Computed values

## RuVMoZr3Si3 [Pm]
r²SCAN results
mean distance from Ru to its 12 nearest neighbours: 2.861 Å
mean distance from V to its 12 nearest neighbours: 2.872 Å

## Ru5Mn [P2/m]
GGA-PBEsol results
mean distance from Ru to its 12 nearest neighbours: 2.644 Å

## Co5RhRu3 [Fmm2]
r²SCAN results
mean distance from Ru to its 12 nearest neighbours: 2.603 Å